N at the asymmetric 60° grain boundary (-9 3 4)/(-5 -1 20) in C11b MoSi2, lowest arrangement found, 3.32 solute atoms per nm² by PBEsol + Landauer transport (remark: the same calculation in r2SCAN missed its lab check on pure metals' clean boundaries; the solute changed the boundary's structure; sensitive to the cell, as the crystal has few channels) => added area-specific resistance vs. the undoped boundary 6.9 fΩ m², areal resistance 25.4 fΩ m², mean electron reflectance with the (-9 3 4) grain as the incident side 76.1 %, mean electron reflectance with the (-5 -1 20) grain as the incident side 80.4 %, area-normalised Landauer conductance, G/A 0.03082 ×10¹⁵ S/m²
Ti on the Si site at the Σ11 (113)[1-10] symmetric tilt grain boundary of fluorite-structured CoSi2, solute coverage 1.07 atoms/nm² by LAK + Landauer transport (remark: the same calculation in r2SCAN missed its lab check on pure metals' clean boundaries; may not be converged) => added area-specific resistance vs. the undoped boundary 0.29 fΩ m², areal resistance 2.35 fΩ m², average probability of electron reflection 65.1 %, area-normalised Landauer conductance, G/A 0.2770 ×10¹⁵ S/m²